Relaxed structures from a DFT study of CHCHCHCHCH adsorbed on Pt(111)

They can include metastable forms and reference structures, such as a clean host or a free molecule. Learned potentials proposed many of the starting structures, and made any amorphous part.

A slab (C5H5Pt76), relaxed in rev-vdW-DF2 with the first 38 atoms held:
86
Lattice="12.1874 0 0 -6.0937 10.5546 0 0 0 22.5" pbc="T T F"
Pt 0 0 6
Pt 4.811 0.555 6
Pt 9.622 1.111 6
Pt 2.245 1.667 6
Pt 7.056 2.222 6
Pt -0.321 2.777 6
Pt 4.49 3.333 6
Pt 9.301 3.889 6
Pt 1.924 4.444 6
Pt 6.735 5 6
Pt -0.641 5.555 6
Pt 4.169 6.111 6
Pt -3.207 6.666 6
Pt 1.604 7.222 6
Pt 6.414 7.777 6
Pt -0.962 8.333 6
Pt 3.849 8.888 6
Pt -3.528 9.444 6
Pt 1.283 9.999 6
Pt 3.207 0.37 8.283
Pt 8.018 0.926 8.283
Pt 0.641 1.481 8.283
Pt 5.452 2.037 8.283
Pt 10.263 2.592 8.283
Pt 2.886 3.148 8.283
Pt 7.697 3.703 8.283
Pt 0.321 4.259 8.283
Pt 5.132 4.814 8.283
Pt -2.245 5.37 8.283
Pt 2.566 5.925 8.283
Pt 7.377 6.481 8.283
Pt 0 7.036 8.283
Pt 4.811 7.592 8.283
Pt -2.566 8.147 8.283
Pt 2.245 8.703 8.283
Pt -5.132 9.258 8.283
Pt -0.321 9.814 8.283
Pt 4.49 10.369 8.283
Pt 1.587 0.158 10.527
Pt 6.425 0.731 10.541
Pt 11.222 1.297 10.528
Pt 3.846 1.833 10.516
Pt 8.674 2.426 10.534
Pt 1.283 2.948 10.522
Pt 6.099 3.521 10.524
Pt 3.531 4.626 10.526
Pt 8.357 5.199 10.533
Pt 5.769 6.298 10.529
Pt -4.183 7.961 10.532
Pt -1.252 4.114 10.564
Pt 0.984 5.758 10.6
Pt -1.572 6.869 10.595
Pt 3.177 7.404 10.616
Pt 0.656 8.503 10.599
Pt 5.391 9.056 10.582
Pt -1.903 9.588 10.594
Pt 2.88 10.182 10.553
Pt 4.786 0.63 12.815
Pt 9.642 1.156 12.819
Pt 2.237 1.614 12.823
Pt 7.072 2.291 12.827
Pt -0.311 2.745 12.827
Pt 4.521 3.318 12.83
Pt 9.321 3.917 12.831
Pt 1.982 4.298 12.806
Pt 6.767 5.007 12.828
Pt 4.257 6.038 12.825
Pt -3.227 6.685 12.821
Pt 6.401 7.776 12.84
Pt -3.587 9.453 12.841
Pt 1.274 10.134 12.839
Pt 6.059 10.535 12.836
Pt -0.634 5.494 12.938
Pt -1.004 8.438 12.986
Pt 3.801 8.895 12.992
Pt 1.699 7.023 13.053
C 0.315 6.434 14.478
C 2.46 8.325 14.455
C 1.417 9.328 14.778
C -0.486 7.58 14.921
C 0.014 8.918 14.987
H 0.656 5.721 15.243
H 3.036 7.895 15.292
H -1.39 7.361 15.502
H -0.611 9.653 15.502
H 1.729 10.133 15.46

A slab (C5H5Pt76), relaxed in rev-vdW-DF2 with the first 38 atoms held:
86
Lattice="12.1874 0 0 -6.0937 10.5546 0 0 0 22.5" pbc="T T F"
Pt 0 0 6
Pt 4.811 0.555 6
Pt 9.622 1.111 6
Pt 2.245 1.667 6
Pt 7.056 2.222 6
Pt -0.321 2.777 6
Pt 4.49 3.333 6
Pt 9.301 3.889 6
Pt 1.924 4.444 6
Pt 6.735 5 6
Pt -0.641 5.555 6
Pt 4.169 6.111 6
Pt -3.207 6.666 6
Pt 1.604 7.222 6
Pt 6.414 7.777 6
Pt -0.962 8.333 6
Pt 3.849 8.888 6
Pt -3.528 9.444 6
Pt 1.283 9.999 6
Pt 3.207 0.37 8.283
Pt 8.018 0.926 8.283
Pt 0.641 1.481 8.283
Pt 5.452 2.037 8.283
Pt 10.263 2.592 8.283
Pt 2.886 3.148 8.283
Pt 7.697 3.703 8.283
Pt 0.321 4.259 8.283
Pt 5.132 4.814 8.283
Pt -2.245 5.37 8.283
Pt 2.566 5.925 8.283
Pt 7.377 6.481 8.283
Pt 0 7.036 8.283
Pt 4.811 7.592 8.283
Pt -2.566 8.147 8.283
Pt 2.245 8.703 8.283
Pt -5.132 9.258 8.283
Pt -0.321 9.814 8.283
Pt 4.49 10.369 8.283
Pt 1.609 0.19 10.527
Pt 6.437 0.717 10.521
Pt 11.225 1.3 10.522
Pt 3.859 1.856 10.518
Pt 8.665 2.393 10.53
Pt 1.287 2.98 10.529
Pt 6.109 3.522 10.542
Pt -1.294 4.085 10.528
Pt 0.942 5.746 10.536
Pt 0.64 8.498 10.532
Pt -1.925 9.619 10.525
Pt 3.549 4.669 10.592
Pt 8.328 5.19 10.552
Pt 5.782 6.313 10.6
Pt -1.665 6.853 10.585
Pt 3.231 7.389 10.596
Pt -4.202 7.958 10.616
Pt 5.474 9.058 10.6
Pt 2.921 10.14 10.564
Pt 0.031 0.161 12.807
Pt 4.853 0.546 12.817
Pt 9.633 1.133 12.838
Pt 2.26 1.717 12.824
Pt 7.078 2.151 12.828
Pt -0.332 2.835 12.829
Pt 4.494 3.256 12.81
Pt 9.32 3.863 12.824
Pt 1.883 4.448 12.833
Pt 6.759 4.87 12.845
Pt -0.679 5.577 12.841
Pt 1.567 7.216 12.826
Pt -0.967 8.341 12.835
Pt -3.454 9.542 12.82
Pt 1.305 9.978 12.833
Pt 3.837 8.943 12.934
Pt 4.158 6.009 12.984
Pt -3.251 6.661 12.992
Pt 6.461 8.005 13.054
C 7.503 6.911 14.457
C 4.979 8.257 14.48
C 6.719 5.694 14.78
C 4.466 6.958 14.923
C 5.261 5.771 14.99
H 5.143 9.031 15.244
H -4.225 7.464 15.292
H 4.82 4.912 15.504
H 7.209 4.983 15.462
H 3.535 6.961 15.504

A slab (C5H5Pt76), relaxed in rev-vdW-DF2 with the first 38 atoms held:
86
Lattice="12.1874 0 0 -6.0937 10.5546 0 0 0 22.5" pbc="T T F"
Pt 0 0 6
Pt 4.811 0.555 6
Pt 9.622 1.111 6
Pt 2.245 1.667 6
Pt 7.056 2.222 6
Pt -0.321 2.777 6
Pt 4.49 3.333 6
Pt 9.301 3.889 6
Pt 1.924 4.444 6
Pt 6.735 5 6
Pt -0.641 5.555 6
Pt 4.169 6.111 6
Pt -3.207 6.666 6
Pt 1.604 7.222 6
Pt 6.414 7.777 6
Pt -0.962 8.333 6
Pt 3.849 8.888 6
Pt -3.528 9.444 6
Pt 1.283 9.999 6
Pt 3.207 0.37 8.283
Pt 8.018 0.926 8.283
Pt 0.641 1.481 8.283
Pt 5.452 2.037 8.283
Pt 10.263 2.592 8.283
Pt 2.886 3.148 8.283
Pt 7.697 3.703 8.283
Pt 0.321 4.259 8.283
Pt 5.132 4.814 8.283
Pt -2.245 5.37 8.283
Pt 2.566 5.925 8.283
Pt 7.377 6.481 8.283
Pt 0 7.036 8.283
Pt 4.811 7.592 8.283
Pt -2.566 8.147 8.283
Pt 2.245 8.703 8.283
Pt -5.132 9.258 8.283
Pt -0.321 9.814 8.283
Pt 4.49 10.369 8.283
Pt 6.386 0.733 10.527
Pt 8.654 2.394 10.536
Pt 6.066 3.511 10.522
Pt 8.33 5.174 10.529
Pt 5.748 6.286 10.518
Pt -1.619 6.846 10.522
Pt 3.195 7.411 10.534
Pt -4.181 7.968 10.55
Pt 0.615 8.517 10.531
Pt 2.876 10.192 10.541
Pt 1.59 0.177 10.562
Pt 3.811 1.845 10.563
Pt 1.266 2.963 10.56
Pt -1.286 4.033 10.566
Pt 3.478 4.623 10.589
Pt 0.951 5.728 10.554
Pt 5.443 9.104 10.56
Pt -1.975 9.624 10.588
Pt 11.249 1.293 10.661
Pt 4.831 0.562 12.842
Pt 2.248 1.668 12.846
Pt 7.033 2.223 12.825
Pt 4.51 3.326 12.836
Pt 9.242 3.888 12.836
Pt 6.708 4.981 12.825
Pt -0.726 5.628 12.789
Pt 4.146 6.111 12.845
Pt -3.249 6.646 12.824
Pt 1.574 7.246 12.818
Pt 6.352 7.697 12.777
Pt -0.967 8.348 12.845
Pt 3.79 8.877 12.831
Pt 1.26 10.008 12.833
Pt 9.557 1.111 12.862
Pt -0.393 2.808 12.984
Pt 1.972 4.471 12.959
Pt -3.473 9.432 12.964
Pt 6.028 10.519 12.984
C 0.764 4.026 14.478
C -4.755 9.587 14.48
C 1.514 1.583 14.799
C 0.819 0.269 14.956
C 0.54 2.705 14.957
H 0.269 4.848 15.017
H 7.137 8.675 15.018
H 2.436 1.688 15.399
H 0.045 0.221 15.738
H -0.223 2.576 15.74

A slab (C5H5Pt76), relaxed in rev-vdW-DF2 with the first 38 atoms held:
86
Lattice="12.1874 0 0 -6.0937 10.5546 0 0 0 22.5" pbc="T T F"
Pt 0 0 6
Pt 4.811 0.555 6
Pt 9.622 1.111 6
Pt 2.245 1.667 6
Pt 7.056 2.222 6
Pt -0.321 2.777 6
Pt 4.49 3.333 6
Pt 9.301 3.889 6
Pt 1.924 4.444 6
Pt 6.735 5 6
Pt -0.641 5.555 6
Pt 4.169 6.111 6
Pt -3.207 6.666 6
Pt 1.604 7.222 6
Pt 6.414 7.777 6
Pt -0.962 8.333 6
Pt 3.849 8.888 6
Pt -3.528 9.444 6
Pt 1.283 9.999 6
Pt 3.207 0.37 8.283
Pt 8.018 0.926 8.283
Pt 0.641 1.481 8.283
Pt 5.452 2.037 8.283
Pt 10.263 2.592 8.283
Pt 2.886 3.148 8.283
Pt 7.697 3.703 8.283
Pt 0.321 4.259 8.283
Pt 5.132 4.814 8.283
Pt -2.245 5.37 8.283
Pt 2.566 5.925 8.283
Pt 7.377 6.481 8.283
Pt 0 7.036 8.283
Pt 4.811 7.592 8.283
Pt -2.566 8.147 8.283
Pt 2.245 8.703 8.283
Pt -5.132 9.258 8.283
Pt -0.321 9.814 8.283
Pt 4.49 10.369 8.283
Pt 6.412 0.729 10.528
Pt 8.661 2.403 10.535
Pt 6.07 3.508 10.527
Pt 8.331 5.173 10.529
Pt 5.76 6.297 10.534
Pt 3.218 7.41 10.545
Pt -4.167 7.946 10.527
Pt 0.652 8.496 10.533
Pt -1.92 9.607 10.526
Pt 2.894 10.179 10.535
Pt 1.598 0.177 10.563
Pt 11.236 1.3 10.556
Pt 3.828 1.832 10.563
Pt 1.292 2.946 10.572
Pt -1.271 4.078 10.574
Pt 3.491 4.623 10.586
Pt 0.967 5.705 10.597
Pt -1.583 6.813 10.568
Pt 5.475 9.112 10.59
Pt 4.87 0.509 12.836
Pt 9.593 1.091 12.825
Pt 7.051 2.209 12.825
Pt -0.421 2.812 12.842
Pt 4.505 3.299 12.831
Pt 9.246 3.886 12.834
Pt 6.715 4.983 12.823
Pt 4.168 6.095 12.835
Pt -3.235 6.645 12.83
Pt 1.625 7.204 12.82
Pt 6.415 7.77 12.831
Pt -0.94 8.32 12.817
Pt 3.882 8.894 12.843
Pt -3.487 9.357 12.813
Pt 1.303 9.98 12.827
Pt 2.357 1.55 12.909
Pt 0.03 0.05 13.034
Pt 1.921 4.343 12.995
Pt -0.681 5.57 13.016
C 1.048 1.241 14.428
C 0.397 2.534 14.751
C 1.299 3.729 14.959
C -0.289 5.671 14.957
H 1.362 0.573 15.249
H 2.248 3.445 15.441
H -0.454 2.486 15.451
H -0.775 6.489 15.498
C 0.649 4.906 15.564
H 0.961 5.175 16.583
